First-principles data

Formula & Space group & Method & Result \\
\hline
Ni3CuZn4 & I4/mmm & DFT (r2SCAN) & bulk modulus B 160 GPa \\
Ge8Te7Se & R3m & r2SCAN+rVV10 & number of electrons in occupied 4s states per Ge atom 1.9; germanium 4s band centre (filled states only, valence band top at zero) -7.53 eV; number of electrons in occupied 4p states per Ge atom 2.2; number of electrons in occupied 5s states per Te atom 1.8; tellurium 5s band centre (filled states only, valence band top at zero) -11.59 eV; number of electrons in occupied 5p states per Te atom 4.1 \\
Cs2ReCl6 & Fm-3m & r2SCAN+rVV10 & largest sphere-integrated spin magnetic moment 1.83 μB \\
V3SeI3Br4 & P1 & r2SCAN+U+rVV10 & abs(m_spin) on V (SOC) 1.94 μB; net μ_spin (SOC) 6.02 μB per formula unit \\